{"compound": "substitutional P on an Si site at the coincidence interface between tetragonal MoSi2(110) and TiN(001)", "system": "interfacial solute density of one atom per 1.06 nm², 6:12 surface cells in coincidence at 1.7°, TiN side strained by 2.7% and -3.8%", "method": "DFT (PBEsol)", "remark": "not checked against measurements; an idealized interface, with no sites tried inside the TiN", "solute segregation energy to the energetically preferred site from a substitutional site in bulk MoSi2 (negative if bound) [eV]": -0.56}
{"compound": "MoSi2 (C11b), (103)[010] symmetric tilt GB, Mn on Si site", "system": "0.99 nm² per solute atom", "method": "DFT (PBEsol)", "remark": "not checked against measurements", "solute segregation energy to the energetically preferred site from a substitutional site in bulk MoSi2 (negative if bound) [eV]": -1.53}
{"compound": "Cu_Mo at the coincidence interface of tetragonal MoSi2(110) with 3C-SiC(111) terminated by Si", "system": "interfacial solute density of one atom per 0.71 nm², 4:9 surface cells in coincidence at 0.1°, SiC side strained by -2% and -2.3%", "method": "RPBE", "remark": "not checked against measurements; an idealized interface, with no sites tried inside the SiC", "solute segregation energy to the energetically preferred site from a substitutional site in bulk MoSi2 (negative if bound) [eV]": -1.88}